{"compound": "the gas-phase reaction cyclo[CH2CH2CHCHCHCHCHCH] → cyclo[CCHCH2CHCHCHCHCH] + H2", "method": "CCSD(T)//PBE0-D3(BJ)", "remark": "not checked against measurements; a species has a lower, rearranged form", "reaction enthalpy at 298 K [kJ mol⁻¹]": 117.9}